{"formula": "Ca4Mg", "sg": "I4/m", "xc": "DFT (PBEsol)", "volume [A^3/atom]": 36.8}